| Compound | Case | Functional | Remark | Core-level Ti 2p3/2 binding energy (from the Fermi level, calibrated to one measured line) [eV] |
|---|---|---|---|---|
| bare C54-TiSi2(001) | surface Ti atom (bonded to 8 Si, and to O of the adsorbate; 0.1 Å above the adsorbate-free surface's top heavy atom; one of 2 alike) beside intact adsorbed Ti(OiPr)4, coverage 0.64 per nm² | RPBE ΔSCF on r2SCAN+rVV10 geometries | its lab check passed, but had no case like this; the thin slab distorts; the surface is metastable, as it has a lower form; its calibration, in a metal, may not carry over | 454.22 |